Simulation summary

Within DFT-PBE, rhombohedral Al1 Ga2 O6 Sc1 (R3) is found to have a unit-cell parameter a of 5.072 Å, a unit-cell parameter c of 13.71 Å, a theoretical density of 5.012 g/cm³, an average nearest-neighbor distance of 1.939 Å, a min. Ga–1NN distance of 1.958 Å and a first-shell Ga bond distance (max.) of 2.142 Å.
tetragonal NaNbO3 (P4/mbm) was studied in DFT-PBE, where its heat of formation equals -2.50 eV/atom. As measured, NaNbO3 (Pbcm) has a formation enthalpy of -1315.9 kJ/mol (298 K).
Within MACE-MPA-0 (machine-learned potential), orthorhombic Hf1 Nb3 O8 (Immm) (-3% (001) biaxial strain) is found to have a volume of 11.9 Å^3/atom.
Ta3W5 (Pmmm) was studied in AM05, where its heat of formation equals -0.08 eV/atom.
Within DFT-PBEsol, tetragonal Hf1 O6 Pb2 Ti1 (P4mm) (-1% (001) biaxial strain) is found to have a mh* (harmonic average over directions) of 0.497 m_0, a strain energy of 2.020 meV per atom and a direction-averaged in-plane stress σip (positive for tension) of -2.313 GPa.
trigonal ordered Cd0.5Zn0.5S (P3m1) (-1.5% (0001) biaxial strain) was studied in HSEsol, where its calculated bandgap energy equals 2.17 eV.
chalcopyrite MgSiN2 (I-42d) was studied in DFT-PBE, where its volume equals 10.8 Å^3/atom.
cubic Mg4 O8 Si1 Sn1 (F-43m) was studied in DFT-PBE, where its average electron effective mass equals 0.33 m_0.